CdZnS2 (Pmc21), (110) surface, 10.2 Å film
functional: HSE06 hybrid DFT
⟨d$_{NN}$⟩: 2.346 Å
film thickness measured between the outermost atomic centers: 8.364 Å
shortest interatomic contact: 2.221 Å

Pt$_2$In$_3$ (P-3m1), point defect Cr$_\text{In}$ (6-fold site), 1 in 18
functional: r2SCAN meta-GGA
remark: doubtful: it includes the strain energy of another functional's geometry
ΔE$_{sub}$: 0.7 eV

Rb2Na3Br5 (C2/m), (010) surface, 6.7 Å film
functional: DFT-LDA
VBM depth below vacuum: 5.2 eV

In$_3$Al$_2$PSb$_4$ (Cm), (010) facet, 4.4 Å film
functional: DFT-LDA
remark: doubtful: it includes the strain energy of another functional's geometry
surface formation energy: 0.5 J m-2

ZrTi$_6$Sn$_4$ (C2/m), point defect Al$_\text{Sn}$ (12-fold site), 1 in 12
functional: HSE06 hybrid DFT
ΔE$_{sub}$: 0.6 eV

Sc$_4$SbAs$_3$O$_{12}$ (R3m)
functional: MACE-MPA-0+D3(BJ) (machine-learned potential)
Debye temperature from elastic constants: 403.7 K

Hf$_4$Ta$_4$MnRu$_7$ (P-43m)
functional: DFT (PBEsol)
V/N: 16 A^3/atom

ScNiAl$_4$ (P2$_1$/m), (110) facet, 11.4 Å film
functional: r2SCAN meta-GGA
work function φ: 4.1 eV

WTi$_2$VC$_4$ (R-3m), neutral point defect Vac$_\text{C}$ (next to 3 Ti and 3 V), 32-atom cell
functional: DFT-LDA
DOS near E$_F$ (about ±0.4 eV): 0.397 states/eV per atom

Ru$_2$CoNi$_2$Al$_5$ (P4mm), neutral point defect V$_\text{Ni}$ (14-fold site), 40-atom cell
functional: OFR2
DOS near E$_F$ (about ±0.4 eV): 0.454 states/eV per atom

sellaite (MgF$_2$)
functional: DFT-LDA
remark: doubtful: it includes the strain energy of another functional's geometry
enthalpy of formation: -3.8 eV atom⁻¹
expt.: formation enthalpy -1113 kJ/mol (298 K)

InNH5OF4 (P-1), neutral F vacancy (site 4 of 4), 24-atom cell
functional: LMBJ
net magnetic moment of the simulation cell (spin only): 1 μB
largest on-site spin moment: 0.493 μB